| crystal | space group | system | method | remark | result |
|---|---|---|---|---|---|
| TiI4* → TiI3* + I* on the Al-terminated Al3Ti(110) surface with 5.7 C2H5/nm² preadsorbed | - | slab cell with a surface area of 1.4 nm² | RPBE//rev-vdW-DF2 | the saddle has no imaginary mode on a rigid slab; the program warned about an electronic state; the layer rearranges into a higher form than its reference, and a lower one may exist; the reactant is unbound in this method, so this means little | activation energy (Ea) relative to the adsorbed reactant state 1.96 eV |
| gaseous SiF3(OMe) | - | name: trifluoro(methoxy)silane | binary-encounter-Bethe (BEB) theory on G0W0 levels//ωB97X-D3(BJ) | not checked against measurements | ionization rate constant Kiz for Maxwellian electrons at Te = 2 eV 4e-17 m³/s; ionization rate constant Kiz for Maxwellian electrons at Te = 3 eV 5.6e-16 m³/s; ionization rate constant Kiz for Maxwellian electrons at Te = 5 eV 5.8e-15 m³/s; ionization rate constant Kiz for Maxwellian electrons at Te = 10 eV 4.4e-14 m³/s |
| indium phosphide | #216 | ordered substitutional alloy with Bi occupying 1/8 of the P sites, neutral In8P7Bi supercell, space group F-43m, uniaxial tension along [111], all other stress components relaxed | r2SCAN | - | transverse strain ε_[1-10] under an applied tensile strain of 1% -0.2 %; transverse strain ε_[1-10] under an applied tensile strain of 2.5% -0.5 %; transverse strain ε_[1-10] under an applied tensile strain of 5% -1.0 %; transverse strain ε_[1-10] under an applied tensile strain of 7.5% -1.4 %; transverse strain ε_[1-10] under an applied tensile strain of 10% -1.7 %; transverse strain ε_[1-10] under an applied tensile strain of 12.5% -1.9 % |
| otherwise clean GaAs(001)-β2(2×4) | - | reaction AsH2C(CH3)3(g) + Cl* → AsHC(CH3)3* + HCl(g) (exchange with a surface group; the molecule's H atom bonds to the surface group's Cl atom, and the rest of the molecule stays on the surface) at a surface Ga atom at the trench's edge, a neighbouring As bears H, 2.55 nm² cell | ωB97M-V//r2SCAN+rVV10 | not checked against measurements | E_ads before reaction (negative = bound) -1.20 eV; energy of the separated products relative to the separated reactants 0.25 eV; pre-desorption reaction energy, from separated reactants to adsorbed products -0.25 eV; product desorption energy 0.50 eV |
| Cl substituting for Mo at the coincidence interface of tetragonal MoSi2(110) with bilayer graphene | - | one solute atom in 0.71 nm², cells matched 4:13 at the surfaces, in-plane twist 13.9°, graphene strains 2.1% and 1.8% | RPBE+D4 | the same calculation in r2SCAN missed its lab check; an idealized interface, with no sites tried inside the graphene | Rice-Wang change in cleavage work per impurity atom (negative when embrittling), impurity left on the MoSi2 side of the cleaved interface -1.56 eV |
| a-InGaZnO4 | - | In atom (bonded to 5 O; 3.78 Å from the defect) at an O vacancy with one H 2.6 Å away (charge -1; as H on metal; the missing O was bonded to 1 In, 1 Ga and 1 Zn; the metals nearest to the vacant site are In at 1.5 Å, Ga at 1.6 Å, Ga at 2.6 Å, Ga at 3.5 Å and Ga at 3.6 Å) | HSE06 on r2SCAN geometries | such values missed their lab check, which had only other elements; a learned potential made the glass; the structure isn't a minimum in HSE06; metals trap two of the electrons, and in HSE06 such forms are almost never as stable as charge +1 | ¹¹⁵In nuclear quadrupole coupling constant (C_Q) 263 MHz |
| pristine (111) facet of Ni | - | ordered monolayer of the carboxylic acid C3H6O2 (R-COOH → RCOO* + ½ H2, R = ethyl), coverage 5.5 molecules nm⁻², 2 per surface cell | BEEF-vdW on rev-vdW-DF2 geometries | not checked against measurements | SAM formation energy per molecule vs the unfunctionalized surface and gas-phase precursor (negative if exothermic) -0.56 eV; bare-substrate work function 5.28 eV |
| Sb at the [1-210](10-11) STGB in hcp Ru (tilt axis [1-210], boundary plane (10-11)) | - | one segregated atom for every 0.66 nm² of boundary | r2SCAN | only its sign was checked against measurements | free-surface minus interface segregation energy per solute atom (Rice-Wang, negative = embrittling), with the solute at its as-cleaved surface site -2.69 eV; change in work of separation per unit area (solute left in its as-cleaved position) -0.66 J m-2 |
| (101) surface of α-cristobalite SiO2 with 4.9 Q³ silanols per nm² | - | reaction O-H* + SiMe(OMe)3 + H2O → O-SiMe(OMe)2* + MeOH + H2O (first ligand exchange), A_cell = 1.63 nm² | HSE06-D3(BJ)//r2SCAN+rVV10 with a ωB97M-V cluster correction | r2SCAN+rVV10 missed its lab check on barriers | barrier height ΔE‡ referenced to the adsorbed reactant state 1.40 eV; ETS relative to the separated reactants -0.43 eV; reverse barrier from the adsorbed products 1.36 eV; overall activation energy (maximum energy increase from any state to any later state, including desorption) 1.40 eV |
| amorphous indium gallium zinc oxide with an atomic ratio of In:Ga:Zn = 1:3:6 | - | O atom (bonded to 1 In, 1 Ga and 2 Zn; 3.52 Å from the defect) (the higher in coupling of 2 such) at interstitial H (charge +1; as a hydroxyl; nearest metals Ga at 2.4 Å, Ga at 2.5 Å, Zn at 2.8 Å, In at 3.4 Å and Zn at 3.5 Å) | r2SCAN | such values missed their lab check; a learned potential made the glass | ¹⁷O NMR quadrupolar coupling parameter C_Q -2.04 MHz; asymmetry parameter η of the electric field gradient tensor 0.68 |
| reaction Si2H6* → SiH3SiH2* + H* on Ni-terminated δ-Ni2Si(100) (axes b < a < c) precovered with 5.7 CO per nm² | - | slab cell with a surface area of 1.05 nm² | rev-vdW-DF2 | - | TS Si···H distance (bond cleavage) 2.15 Å; modulus of the imaginary harmonic frequency of the transition structure on a rigid slab 450 cm-1; net Bader charge on the adsorbate in the activated complex 0.45 e; ΔE_ZPE‡ for the forward reaction -0.06 eV |
| Ir(CH2CHCHCH2)Cp adsorbed on Ir(211) precovered with 5.5 H per nm² | - | slab cell with a surface area of 1.82 nm² | rev-vdW-DF2 | - | d_min(Ir_ads-Ir_surf) 2.63 Å; shortest C–Ir bond length between adsorbate and surface 2.12 Å; d_max(C-C) within the adsorbate 1.49 Å; d_max(Ir-C) within the adsorbate 2.27 Å |